r²SCAN gives trigonal In6NP4As in P3m1 (P = 1 GPa) (remark: without LO-TO splitting) a highest optical phonon frequency at Γ of 508 cm⁻¹. r²SCAN gives rhombohedral CaLa2Ir in R3m (P = 6 GPa) (remark: without LO-TO splitting) a highest optical phonon frequency at Γ of 160 cm⁻¹. PET-MAD-S 1.6+D3(BJ) (machine-learned potential) gives trigonal InGa3Te2S2 in P3m1 (under +3.38% shear between [1-100] and [11-20]) (remark: without LO-TO splitting) a highest optical phonon frequency at Γ of 311 cm⁻¹. BEEF-vdW predicts that HfCo2Cu in P4/mmm (remark: without LO-TO splitting) has a highest optical phonon frequency at Γ of 241 cm⁻¹. GGA-PBEsol gives FrPtF6 in R-3m (+1% biaxial strain in the (0001) plane) (remark: without LO-TO splitting) a highest optical phonon frequency at Γ of 624 cm⁻¹. GGA-PBEsol gives rhombohedral LaC3O6H3 in R3m (same cell size and shape as LuC3O6H3) (remark: without LO-TO splitting) a highest optical phonon frequency at Γ of 2974 cm⁻¹. r²SCAN gives hexagonal Ca3GaAsO3 in P6_3/mmc (remark: without LO-TO splitting) a highest optical phonon frequency at Γ of 856 cm⁻¹. GGA-PBEsol predicts that monoclinic Na2Ga2OSe3 in C2 (uniaxial [010] strain of +1%, laterally clamped) (remark: without LO-TO splitting) has a highest optical phonon frequency at Γ of 602 cm⁻¹. GGA-PBEsol predicts that TiAl3-type TaPt3 (same cell size and shape as VPt3) (remark: without LO-TO splitting) has a highest optical phonon frequency at Γ of 197 cm⁻¹. HSE predicts that cubic LaCd2 in Fd-3m (remark: without LO-TO splitting) has a highest optical phonon frequency at Γ of 157 cm⁻¹. r²SCAN predicts that orthorhombic BeCdSe2 in Pmc2_1 (remark: without LO-TO splitting) has a highest optical phonon frequency at Γ of 514 cm⁻¹. GGA-PBEsol gives monoclinic Cu2HgSnSe3Te in Cm ((010) plane strained biaxially by -1.5%, remaining dimensions unchanged) (remark: without LO-TO splitting) a highest optical phonon frequency at Γ of 228 cm⁻¹.